Pb$_{2}$Sn$_{2}$SeTe$_{3}$ (10$\bar{1}$0) (R$\bar{3}$m, no. 166), film thickness 3.8 Å | HSE06 (remark: doubtful: the gap is so narrow that the bands may be crossed or inverted) | computed band gap: 0.11 eV
ZrTiMo$_{2}$C$_{4}$ (010) (C2/m, no. 12), film thickness 4.6 Å | v2-sregTM | computed band gap: 0.00 eV
Au$_{4}$Cu$_{4}$Sn (001) (I4/m, no. 87), film thickness 4.3 Å | vdW-DF2 | computed band gap: 0.00 eV
Y4Al2O9 (P21/c) | LDA | computed band gap: 4.41 eV
Os2SiGe (P21) | GW (G0W0@PBEsol) | computed band gap: 0.69 eV
Ta3GeSi5 (C2) | r2SCAN | computed band gap: 0.00 eV
V$_{2}$MoSi (P4$_{2}$/mmc, no. 131) | PBEsol | computed band gap: 0.00 eV
Co2PdNi2 (R-3m), (10-11) surface, 8.8 Å film | PBEsol | computed band gap: 0.00 eV
TiCrN (P4/nmm, no. 129) | HSE06 | computed band gap: 0.00 eV
SrCuNiF$_{6}$ (C2, no. 5) | PBEsol | computed band gap: 0.21 eV
Mg$_{2}$ZrTiNi$_{4}$Bi$_{4}$ (I$\bar{4}$, no. 82) | r2SCAN | computed band gap: 0.30 eV
Fe$_{2}$PdNi$_{6}$, (001) film, thickness: approx. 7 Å, indexing: ordered cell, substitution: Co for outermost Ni | PBEsol+DMFT | computed band gap: 0.00 eV
InGa$_{5}$Te$_{3}$Se$_{3}$ (Cm, no. 8), sheet, 2-layer stack | HISS | computed band gap: 2.45 eV
Al5S6 (C2/m) | TASK | computed band gap: 0.00 eV
Fe$_{2}$Zr$_{3}$Si$_{4}$, (010) film, thickness: approx. 8 Å, indexing: ordered cell, substitution: Cu for outermost Fe | HISS | computed band gap: 0.00 eV
ZrNb$_{2}$C$_{2}$ (100) (Immm, no. 71), film thickness 9.7 Å | HSE06 | computed band gap: 0.00 eV